{"compound": "ZrV2O7", "space_group": "Pa-3", "system": "La substituting for Zr, 1 in 4", "method": "PBEsol", "substitution energy [eV]": 2.57}
{"compound": "InAl6P4As3", "space_group": "R3m", "system": "germanium-for-phosphorus substitution (site 3 of 4), 1-in-12 replacement", "method": "SevenNet-l3i5+D3(BJ) (machine-learned potential)", "substitution energy [eV]": 1.32}
{"compound": "Y2Ir4NiGa3", "space_group": "C222", "system": "Au substituting for Ir (site 1 of 3), 1 in 12", "method": "PET-OMat-S (machine-learned potential)", "substitution energy [eV]": 0.04}
{"compound": "Ba2Pt8As", "space_group": "Cm", "system": "lanthanum-for-barium substitution, 1-in-6 replacement", "method": "PBEsol", "substitution energy [eV]": -1.46}
{"compound": "BaB2GeO6", "space_group": "R-3", "system": "gallium-for-germanium substitution, 1-in-7 replacement", "method": "r²SCAN+rVV10", "remark": "doubtful: it includes the strain energy of another functional's geometry", "substitution energy [eV]": 1.63}
{"compound": "Na2Ge3P3", "space_group": "P-1", "system": "magnesium-for-sodium substitution (12-fold site), 1-in-8 replacement", "method": "r2SCAN", "substitution energy [eV]": 1.46}
{"compound": "HfPd", "space_group": "Cmcm", "system": "Pt substituting for Pd, 1 in 12", "method": "MACE-MPA-0 (machine-learned potential)", "substitution energy [eV]": -0.96}
{"compound": "AuAg8In3", "space_group": "P3m1", "system": "nickel-for-silver substitution (site 7 of 8), 1-in-32 replacement", "method": "r2SCAN", "remark": "doubtful", "substitution energy [eV]": 0.81}
{"compound": "alpha-SrSiO3", "space_group": "C2/c", "system": "selenium-for-silicon substitution (site 2 of 2), 1-in-6 replacement", "method": "MS0", "remark": "doubtful: it includes the strain energy of another functional's geometry", "substitution energy [eV]": 7.90}
{"compound": "Fe2PtNi", "space_group": "I4/mmm", "system": "ruthenium-for-iron substitution, 1-in-16 replacement", "method": "N12", "remark": "doubtful: it includes the strain energy of another functional's geometry", "substitution energy [eV]": 0.66}
{"compound": "Si4CGe3", "space_group": "P-4m2", "system": "As substituting for Ge (site 1 of 2), 1 in 12", "method": "PBEsol", "substitution energy [eV]": -0.04}
{"compound": "Mn5Si3-type Y5Si3", "system": "tungsten-for-silicon substitution, 1-in-12 replacement", "method": "PBEsol", "substitution energy [eV]": 3.83}
{"compound": "Li4CuBr5", "space_group": "R3m", "system": "Te substituting for Br (site 3 of 5), 1 in 15", "method": "BLYP", "remark": "doubtful: it includes the strain energy of another functional's geometry", "substitution energy [eV]": 1.37}
{"compound": "Co3Ga", "space_group": "Fm-3m", "system": "Ir substituting for Co (next to 8 Co), 1 in 24", "method": "PBEsol", "substitution energy [eV]": 0.45}
{"compound": "SrBi2Al2O7", "space_group": "R32", "system": "Si substituting for Al, 1 in 8", "method": "r2SCAN", "substitution energy [eV]": 1.28}
{"compound": "Pd2Au2Al", "space_group": "I4/mmm", "system": "zinc-for-aluminum substitution, 1-in-5 replacement", "method": "r2SCAN", "substitution energy [eV]": 0.82}
{"compound": "La8Rh5Co", "space_group": "I-4", "system": "silver-for-rhodium substitution (site 1 of 2), 1-in-10 replacement", "method": "r²SCAN+SOC", "remark": "doubtful: it includes the strain energy of another functional's geometry", "substitution energy [eV]": 1.03}
{"compound": "Sc3SiC", "space_group": "Pm-3m", "system": "aluminum-for-silicon substitution, 1-in-7 replacement", "method": "PBEsol", "substitution energy [eV]": 0.45}
{"compound": "ε-TiO", "system": "lead-for-titanium substitution (3-fold site), 1-in-18 replacement", "method": "PBEsol", "substitution energy [eV]": 4.81}
{"compound": "ZrSSe", "space_group": "P6_3mc", "system": "tellurium-for-sulfur substitution, 1-in-8 replacement", "method": "PET-OMat-S+D3(BJ) (machine-learned potential)", "substitution energy [eV]": 1.31}
{"compound": "V6FeIr", "space_group": "Pm-3", "system": "aluminum-for-iron substitution, 1-in-4 replacement", "method": "r2SCAN", "substitution energy [eV]": -0.54}
{"compound": "Nb4Pt5Sn5", "space_group": "P1", "system": "zinc-for-platinum substitution (7-fold site), 1-in-10 replacement", "method": "SOGGA11", "remark": "doubtful: it includes the strain energy of another functional's geometry", "substitution energy [eV]": 3.48}
{"compound": "Sb2Se2Te", "space_group": "R-3m", "system": "Ni substituting for Sb, 1 in 26", "method": "r2SCAN", "remark": "doubtful: it includes the strain energy of another functional's geometry", "substitution energy [eV]": 0.57}
{"compound": "Mg5ZnO6", "space_group": "R32", "system": "indium-for-zinc substitution, 1-in-4 replacement", "method": "r²SCAN+SOC", "substitution energy [eV]": 2.18}
{"compound": "SrSn2Se3", "space_group": "P-3m1", "system": "arsenic-for-selenium substitution (next to 6 Sn), 1-in-12 replacement", "method": "r2SCAN", "substitution energy [eV]": 1.36}
{"compound": "Mn5NiS8", "space_group": "I-4m2", "system": "titanium-for-manganese substitution (6-fold site), 1-in-10 replacement", "method": "optB88-vdW", "remark": "doubtful: it includes the strain energy of another functional's geometry", "substitution energy [eV]": -2.02}
{"compound": "In3AlAs2Sb2", "space_group": "Pmm2", "system": "Si substituting for As (next to 4 In), 1 in 8", "method": "optPBE-vdW", "remark": "doubtful: it includes the strain energy of another functional's geometry", "substitution energy [eV]": 1.24}
{"compound": "akimotoite (MgSiO3)", "space_group": "R-3", "system": "C substituting for O, 1 in 42", "method": "SevenNet-0 (machine-learned potential)", "remark": "doubtful: the cell isn't fully relaxed", "substitution energy [eV]": 7.84}
{"compound": "Si6Ge5Sn", "space_group": "P-4m2", "system": "antimony-for-germanium substitution (site 3 of 3), 1-in-20 replacement", "method": "SevenNet-l3i5 (machine-learned potential)", "substitution energy [eV]": 0.57}
{"compound": "Mg3Y3CuZnAl", "space_group": "P-6", "system": "scandium-for-yttrium substitution, 1-in-9 replacement", "method": "r2SCAN", "substitution energy [eV]": 0.31}
{"compound": "BeSe", "space_group": "P4/nmm", "system": "antimony-for-selenium substitution, 1-in-16 replacement", "method": "LDA", "remark": "doubtful: it includes the strain energy of another functional's geometry", "substitution energy [eV]": 3.06}
{"compound": "MgTi5Ni6", "space_group": "C2/m", "system": "silver-for-titanium substitution (site 2 of 3), 1-in-10 replacement", "method": "optB86b-vdW", "remark": "doubtful: it includes the strain energy of another functional's geometry", "substitution energy [eV]": 0.29}